cubic Y2O3, pair made of a native O interstitial and Al replacing Y (O_{i}–Al_{Y}), charge +2, on the Y site with 6 O at 2.25 to 2.33 Å, atom: Al with 5 O at 1.83 to 1.95 Å, part of the defect | HSE06 ΔSCF on r2SCAN geometries (remark: such values missed their lab check, which had only other elements) | Al 2p core-level binding energy shift relative to substitutional Al on the Y site in charge state 0 0.89 eV
AlAs, Ti replacing Al (TiAl), charge +1, atom: Al with 4 As at 2.45 to 2.50 Å, 4.0 Å from the defect | HSE06 ΔSCF on r2SCAN geometries (remark: such values missed their lab check, which had only other elements; one k-point can split like atoms by about 0.3 eV) | E_B(Al 2p) − E_B(Al 2p, perfect crystal) 0.36 eV
Al2O3 on As-terminated In0.5Ga0.5As(001), Al atom (bonded to 3 O at 1.82 to 1.90 Å and 2 Al at 2.66 to 2.83 Å; 1.2 Å from the defect's centre; 3.7 Å into the amorphous Al2O3 from the interface) at an O vacancy (charge 0; 2.8 Å into the amorphous Al2O3 from the interface) in a stack | r2SCAN ΔSCF on HSE06 geometries (remark: atoms' shifts narrowly missed their lab check; one small model of the interface; the alloy is an ordered stand-in; a final state kept from drawing electrons into an empty level; the frozen core made Al's shifts 12% off in test molecules; not converged with the cell's size) | Al 2p chemical shift from the average binding energy in the bulk-like region of the amorphous Al2O3 in the absence of the defect -0.61 eV
sapphire (Al2O3), pair made of Zr replacing Al and F replacing O (ZrAl–FO), charge -2, atom: Al with 1 F at 1.81 Å and 5 O at 1.97 to 2.10 Å, 1.8 Å from the defect | HSE06 ΔSCF on r2SCAN geometries (remark: such values missed their lab check, which had only other elements) | E_B(Al 2p) − E_B(Al 2p, perfect crystal) -1.77 eV
Ti3AlC(001)/a-HfO2/Ti3AlC(001) stack, added Al atom (bonded to 4 O at 1.74 to 1.81 Å; 2.9 Å into the amorphous HfO2 from the electrode's outer plane) at Al on Hf's site (2.9 Å into the amorphous HfO2 from the electrode's outer plane) in a stack | LAK ΔSCF on r2SCAN geometries (remark: atoms' shifts narrowly missed their lab check; one small model of the interface; includes a wider rearrangement of the stack; the stack's own moments are left out; the frozen core made Al's shifts 12% off in test molecules) | Al 2p CLS vs. the average BE in the defect-free electrode interior 3.45 eV
a-Al2O3 on a-InGaZnO4, Al atom (bonded to 3 O at 1.78 to 1.79 Å and 2 F at 1.88 to 1.92 Å; bonded to the added F; 3.6 Å into the amorphous Al2O3 from the interface) at an O vacancy with added 2 F (charge 0; 2.3 Å into the amorphous Al2O3 from the interface) in a stack | HSE06 ΔSCF (remark: atoms' shifts narrowly missed their lab check; one small model of the interface; the frozen core made Al's shifts 12% off in test molecules) | Al 2p chemical shift from the average binding energy in the bulk-like region of the amorphous Al2O3 in the absence of the defect 0.61 eV
amorphous Al2O3 on β-Ga2O3(-201), Al atom (bonded to 4 O at 1.80 to 1.88 Å; 1.9 Å from the defect's centre; 4.1 Å into the amorphous Al2O3 from the interface) at an O vacancy (charge +1; spin moment 1 μB; 4.4 Å into the amorphous Al2O3 from the interface) in a stack | HSE06 ΔSCF (remark: atoms' shifts narrowly missed their lab check; one small model of the interface; the glass has partly ordered; the mean of any spin-split line; the frozen core made Al's shifts 12% off in test molecules) | Al 2p binding energy shift with respect to the same atom without the defect 0.31 eV
AlN, pair made of a N vacancy and Ge replacing Al (VN–GeAl), charge -2, atom: Al with 3 N at 1.88 to 1.91 Å and 1 Ge at 2.36 Å, 2.4 Å from the defect | PBEsol ΔSCF on r2SCAN geometries (remark: such values missed their lab check, which had only other elements) | E_B(Al 2p) − E_B(Al 2p, perfect crystal) -1.51 eV